First-principles data

Hf₅Si₃ in contact with Si (001) by r²SCAN → interfacial energy 0.96 J m-2
P-3m1 NiTe2(0001) on P63/mmc MoSe2(0001) by r²SCAN+rVV10 (remark: this method failed a lab check: work of separation) → interfacial work of separation 0.33 J m-2
orthorhombic MgSiN₂ (010) grown on orthorhombic GeS (001) by r²SCAN+rVV10 → interfacial work of separation 0.74 J m-2, closest atomic contact across the interface 1.89 Å, interface dipole barrier -0.87 eV
CuPd (110)/Al-terminated Ti₂AlC (0001) (211 MAX structure) interface by r²SCAN+rVV10 → interface spacing 1.83 Å
orthorhombic V₂B₃ (111) grown on trigonal Sb₂Te (0001) by r²SCAN+rVV10 → interfacial work of separation 1.26 J m-2, closest atomic contact across the interface 2.24 Å, V_CPD 0.52 eV
A15 Cr₃Si (100) grown on B₂₇-TiB (210) by r²SCAN+rVV10 → interfacial work of separation 5.23 J m-2, closest atomic contact across the interface 2.05 Å, V_CPD -0.21 eV
CuZn (110)/Mo₂C (110) (ζ-Fe2N structure) interface by r²SCAN+rVV10 → interfacial work of separation 3.20 J m-2, work of adhesion (capped at twice the metal surface energy) 3.20 J m-2, contact angle 10 deg, interface spacing 1.86 Å
monoclinic AlNbO₄ (001) grown on cubic SrF₂ (111) by r²SCAN+rVV10 → interfacial work of separation 0.59 J m-2, closest atomic contact across the interface 1.88 Å, interface dipole barrier 0.88 eV